First-principles data

formula & symmetry & system & functional & result \\
\hline
AlRu & Pm3̄m, cubic & molybdenum atoms randomly occupying aluminum lattice sites, concentration 12% on the aluminum sublattice, 6.1 per 100 sites overall & PBEsol & typical dNN(Mo–Mo) 3.85 Å; typical interatomic distance from molybdenum to the closest aluminum atom 2.96 Å; typical interatomic distance from molybdenum to the closest ruthenium atom 2.53 Å; typical dNN(Al–Al) 2.96 Å; typical interatomic distance from aluminum to the closest ruthenium atom 2.57 Å; typical dNN(Ru–Ru) 2.97 Å \\
Al8Mo3 & C2/m & randomly placed Mo vacancies, 6.1 per 100 lattice sites, or 22% of the Mo sites & PBEsol & typical dNN(Mo–Mo) 3.36 Å; typical interatomic distance from molybdenum to the closest aluminum atom 2.55 Å; typical dNN(Al–Al) 2.65 Å \\